First-principles data

Compound & Symmetry & Case & Functional & Valence band maximum below the vacuum level [eV] & observed \\
\hline
(100) orthorhombic SiO2 surface & Pna21, orthorhombic & 5.1 Å film & LDA & 8.70 & SiO2 (amorphous): ionisation energy 9.4 eV \\
(100) orthorhombic GaIn2P3 surface & Imm2, orthorhombic & 4.0 Å film & LDA & 5.57 & - \\